First-principles data

Crystal; Symmetry; System; Functional; Remark; Defect formation energy [eV]
GaAl7As8; C2/m; neutral Al vacancy (site 4 of 4), 32-atom cell, from the pure elements; SevenNet-0 (machine-learned potential); -; 0.51
ordered In0.25Ga0.75Se; P3m1; neutral Ga vacancy defect (VGa) (site 1 of 3), 32 atoms per supercell, pure elements as reference; PBE+D3(BJ); -; 2.46
4H-barium ruthenium trioxide; P6_3/mmc; neutral Ru vacancy defect (VRu), 40 atoms per supercell, pure elements as reference; PET-OMat-S (machine-learned potential); -; 1.18
ZnSiO3; C2/m; neutral O vacancy (next to 3 Si and 1 Zn), 30-atom cell, from the pure elements; PBEsol; -; 5.70
monoclinic GaTe; C2/m; neutral Te vacancy (site 3 of 3), 36-atom cell, Ga-rich; PBE+D3; doubtful: it includes the strain energy of another functional's geometry; 1.58
2H-WS2; P63/mmc; neutral W vacancy, 24-atom cell, S-rich; PET-OMat-S+D3(BJ) (machine-learned potential); -; 3.48
WTiSi2; Pmm2; neutral Si vacancy defect (VSi) (next to 6 Si, 2 Ti and 4 W), 32 atoms per supercell, pure elements as reference; r2SCAN; doubtful: it includes the strain energy of another functional's geometry; 2.20
CdHg5Te6; P1; neutral Hg vacancy defect (VHg) (site 1 of 3), 24 atoms per supercell, pure elements as reference; SevenNet-l3i5 (machine-learned potential); -; 0.83